First-principles data

Formula, Space group, Case, Theory, Calculated smallest direct gap [eV]
ZnHgAsI, "P3m1, #156", on the lattice of CdZnAsI, HSE06, 0.555
HfSi2O6, "C2, #5", -, r²SCAN, 5.835
Al5AgSe8, "F-43m, #216", -, mBJ, 1.005
Ga2AlP3, Cmc21, +2.4% biaxial strain in the (100) plane, revPBE, 1.694